First-principles data

- gas-phase dissociation Mo(EtCp)(CO)2(NO)⁺ → Mo(CO)2(NO) + EtCp⁺: ωB97M-V//ωB97X-D3(BJ) (remark: not checked against measurements; the double hybrid and the other functionals disagree; a ground state's spin is unsure) energy of dissociation at 0 K 5.78 eV
- Pt(CO)2⁺ formation via neutral loss of PH3 from Pt(CO)2(PH3)⁺ in the gas phase: ωB97M-V//ωB97X-D3(BJ) (remark: not checked against measurements) energy of dissociation at 0 K 1.97 eV
- IrO2F⁺ formation from gaseous IrO2F2⁺ by neutral loss of F: ωB97M-V//ωB97X-D3(BJ) (remark: not checked against measurements) energy of dissociation at 0 K 2.13 eV
- anion dissociation (SiH(NH2)⁻ → Si(NH2)⁻ + H, gas phase): ωB97M-V//ωB97X-D3(BJ) (remark: not checked against measurements; a ground state's spin is unsure; more diffuse functions might bind the anion more; the ion is at best metastable) energy of dissociation at 0 K 3.16 eV